Computed values

Compound	Case	Functional	Remark	Length of the N atom's shortest bond, to W [Å]	Bader charge of the N atom [e]
interstitial N in a stack of orthorhombic Hf0.5Zr0.5O2 between W(001) electrodes with 6.0 more O per nm²	interface 1, outermost electrode plane, sheet density 7.5×10¹³ cm⁻²	DFT-r2SCAN	one site in one model	1.9	-1.50